Computed values

| crystal | case | functional | remark | result |
|---|---|---|---|---|
| clean TiN(100) | reaction Ru(tmm)(CO)3 → Ru(tmm)(CO)2* + CO* (Ru(tmm)(CO)3 = tricarbonyl(trimethylenemethane)ruthenium) at a full inhibitor layer of N,N-dimethylaniline (bound by PhNMe2 → C8H10N* + ½ H2; 2.2 per nm²), 1.78 nm² supercell, gas pressure 10 Pa | transition-state theory on optB88-vdW//r2SCAN+rVV10 | not checked against measurements; with estimated vibrations | log10 of the reverse rate constant in s⁻¹ (250 °C) 4.4 |
| bare Mo(110) | reaction Mo(MeCp)(CO)2(NO) → O* + C8H7MoNO2* (Mo(MeCp)(CO)2(NO) = dicarbonyl(methylcyclopentadienyl)(nitrosyl)molybdenum) at a full inhibitor layer of bis(dimethylamino)dimethylsilane (bound by SiMe2(NMe2)2 → SiC6H17N2* + ½ H2; 2.0 per nm²), less one molecule per cell,, 1.54 nm² cell, gas at 10 Pa | transition-state theory on r2SCAN+rVV10 | not checked against measurements; from a constrained structure, not a true saddle; with estimated vibrations | log10 of the reverse rate constant in s⁻¹ (250 °C) -14.4; log10 of the reaction probability per collision (250 °C) 0.0 |
| clean W(110) | reaction C2H5O* + H2O → EtOH + OH* at a full inhibitor layer of ethanol (bound by EtOH → C2H5O* + ½ H2; 6.7 per nm²), 1.48 nm² supercell, gas pressure 10 Pa | transition-state theory on optB88-vdW//r2SCAN+rVV10 | r2SCAN+rVV10 missed its lab check on layers' densities and losses | log10 of the reverse rate constant in s⁻¹ (250 °C) 12.9; log10 of the reaction probability per collision (250 °C) -1.0 |
| bare Ru(0001) | reaction MoCl5 → MoCl4* + Cl* at a full inhibitor layer of aniline (bound by aniline → C6H6N* + ½ H2; 1.9 per nm²), 1.57 nm² cell, gas at 10 Pa | transition-state theory on r2SCAN+rVV10 | not checked against measurements; an unconfirmed saddle; other bonds change too; the inhibitors move aside, over an unknown barrier; with estimated vibrations | log10 of the reverse rate constant in s⁻¹ (400 °C) 7.3 |
| amorphous HfO2 with 6.7 OH per nm² | reaction O-H* + Hf(NMe2)4 → O-Hf(NMe2)3* + HNMe2 (Hf(NMe2)4 = tetrakis(dimethylamido)hafnium) at a full inhibitor layer of hexamethyldisilazane (bound by SiMe3(NHSiMe3) + H* → SiC3H9* + SiC3H11N; 2.5 per nm²), 1.19 nm² cell, gas at 10 Pa | transition-state theory on HSE06-D3(BJ)//r2SCAN+rVV10 | not checked against measurements; a surface atom is drawn up, over an unknown barrier; one patch of a glass that a learned potential made; the top may be a constrained point on the way into the layer; with estimated vibrations | log10 of the reverse rate constant in s⁻¹ (250 °C) 4.7 |
| amorphous Al2O3 with 7.2 OH per 100 Å² of surface | reaction [C2H5O]* + MoCl5 → Cl* + [C2H5O]MoCl4 at a full inhibitor layer of ethanol (bound by EtOH + OH* → C2H5O* + H2O; 5.4 per nm²), 1.11 nm² supercell, gas pressure 10 Pa | transition-state theory on optB88-vdW//r2SCAN+rVV10 | not checked against measurements; from a constrained structure, not a true saddle; in the adsorbed product the ligand only bridges to the surface; one patch of a glass that a learned potential made; the slab has a lower form; with estimated vibrations | log10 of the reverse rate constant in s⁻¹ (400 °C) 3.4 |
| amorphous SiO2 with 4.1 OH per 100 Å² of surface | reaction [C2H2N3]* + Ru(EtCp)2 → EtCp* + [C2H2N3]Ru(EtCp) (Ru(EtCp)2 = bis(ethylcyclopentadienyl)ruthenium) at a full inhibitor layer of 1,2,4-triazole (bound by triazole + OH* → C2H2N3* + H2O; 3.4 per nm²), 1.45 nm² supercell, gas pressure 10 Pa | transition-state theory on optB88-vdW//r2SCAN+rVV10 | not checked against measurements; a higher saddle may lie on the way; from a constrained structure, not a true saddle; one patch of a glass that a learned potential made; the by-product is still bonded; the slab has a lower form; with estimated vibrations | log10 of the reverse rate constant in s⁻¹ (250 °C) 0.9 |